Computed values

With DFT-PBE, we obtain for MgIrBe (Pnma, No. 62) an E_form of -0.36 eV per atom.

With r2SCAN+D4, we obtain for SiH2F2·H2O (P21, No. 4) an E_form of -1.43 eV per atom.

Calculations on Ba2Al5Si3 (P4mm) (no spin) with DFT-r2SCAN yield an E_form of -0.30 eV per atom.

With DFT-r2SCAN, we obtain for InPaF6 (R-3) an E_form of -3.46 eV per atom.

Calculations on Pb2LuTaO6 (R3, No. 146) with DFT-PBE yield an E_form of -2.35 eV per atom.

Calculations on ZrFe3CoP2 (Pmn21, No. 31) with DFT-r2SCAN yield an E_form of -0.66 eV per atom.

Calculations on La3SbSe3 (P4/nmm) with r2SCAN+rVV10 yield an E_form of -2.06 eV per atom.

With DFT-PBE, we obtain for Sr3BrCl2F3 (C2/m) an E_form of -3.19 eV per atom.